First-principles data

Sn₄Ge₇C₅ (Pm) by vdW-DF-C09 -> density of electronic states g(E) within roughly 0.4 eV on either side of the Fermi level 0.270 states/eV per atom
V₃TiTe₈ (R-3m), magnetic moments in a 120° arrangement by rVV10 -> density of electronic states g(E) within roughly 0.4 eV on either side of the Fermi level 0.787 states/eV per atom, max. atomic spin moment m_s 1.198 μB, energy with respect to the calculation started from parallel spins 39.02 meV per V atom
TaNb₁₁ (Cmmm) by DFT (PBEsol) -> density of electronic states g(E) within roughly 0.4 eV on either side of the Fermi level 1.390 states/eV per atom
Al₄NiCo₅Ti₂ (I4/mmm) by HISS (remark: doubtful: the cells may differ in a second way, such as a distortion that only some of them made, so their differences needn't come from the stated change) -> density of electronic states g(E) within roughly 0.4 eV on either side of the Fermi level 0.413 states/eV per atom
Sn₃Cd₄S₇ (Imm2) by SCAN -> density of electronic states g(E) within roughly 0.4 eV on either side of the Fermi level 0.083 states/eV per atom
W₂Hf₂SSe₇ (P3m1) by rev-vdW-DF2 -> density of electronic states g(E) within roughly 0.4 eV on either side of the Fermi level 0.360 states/eV per atom
In₄Cu₄AgCo₃ (P3m1) by DFT (r2SCAN) -> density of electronic states g(E) within roughly 0.4 eV on either side of the Fermi level 0.461 states/eV per atom, spin polarization near the Fermi level -42.25 %, max. atomic spin moment m_s 1.904 μB
Ni3In2Bi (P63/mmc) by OFR2 -> density of electronic states g(E) within roughly 0.4 eV on either side of the Fermi level 0.540 states/eV per atom
Pd5P (C2/m) by mBEEF -> density of electronic states g(E) within roughly 0.4 eV on either side of the Fermi level 0.576 states/eV per atom
Au₈TaHf₃ (Immm) by DFT (r2SCAN) -> density of electronic states g(E) within roughly 0.4 eV on either side of the Fermi level 0.369 states/eV per atom
C₆H₃I₂NTe₃ (P-1) by DFT (PBEsol) -> density of electronic states g(E) within roughly 0.4 eV on either side of the Fermi level 0.120 states/eV per atom
Sn₈TlAlZn₆Ba₄ (I-42m) by HSE03 (remark: doubtful) -> density of electronic states g(E) within roughly 0.4 eV on either side of the Fermi level 0.226 states/eV per atom
Tl₈RhU₂ (P4/mmm) by hybrid DFT (HSE06) -> density of electronic states g(E) within roughly 0.4 eV on either side of the Fermi level 0.558 states/eV per atom, spin polarization near the Fermi level 35.63 %, max. atomic spin moment m_s 2.299 μB
LaCuSb2O7Cl (P4/mmm), at 6 GPa by PBEsol+SOC (remark: doubtful: the average over energy may be far from the value at the Fermi level itself, and can even change the other way) -> density of electronic states g(E) within roughly 0.4 eV on either side of the Fermi level 0.392 states/eV per atom
ZnPd₂Fe (I4/mmm), spin spiral, turn angle 90° by DFT (PBEsol) -> density of electronic states g(E) within roughly 0.4 eV on either side of the Fermi level 0.824 states/eV per atom, max. atomic spin moment m_s 3.093 μB, energy difference E − E(ferromagnetic start) 94.36 meV per Fe atom
molybdenum trisulfide (MoS₃) (P-42₁m) by TASK -> density of electronic states g(E) within roughly 0.4 eV on either side of the Fermi level 0.493 states/eV per atom